Relaxed structures from a DFT study of an ordered alloy with Al on 1 of 8 Ga sites in GaAs (F-43m); neutral Ga7AlAs8 cell of symmetry F-43m, in shear on (111) along [11-2]

They can include metastable forms, forms that only their symmetry keeps from distorting, and reference structures, such as a clean host or a free molecule. Many lattices were held, and may come from another functional.

The crystal with its guest (Ga7AlAs8), relaxed in RPBE with its shear strain held at 31.5% and its other strains free:
{"group": "Cm", "cell": {"a": 13.367, "b": 8.533, "c": 9.374, "beta": 134.42}, "sites": [["Al", "2a", 0.4912, 0.5, 0.9912], ["As", "2a", 0.38, 0, 0.6295], ["As", "2a", 0.3801, 0, 0.1309], ["As", "2a", 0.3814, 0.5, 0.1311], ["As", "2a", 0.3818, 0.5, 0.6321], ["As", "4b", 0.126, 0.2484, 0.1261], ["As", "4b", 0.1321, 0.2506, 0.6321], ["Ga", "2a", 0.4938, 0, 0.9938], ["Ga", "2a", 0.4959, 0, 0.4959], ["Ga", "2a", 0.4984, 0.5, 0.4981], ["Ga", "4b", 0.2452, 0.2502, 0.9974], ["Ga", "4b", 0.2454, 0.2504, 0.4931]]}
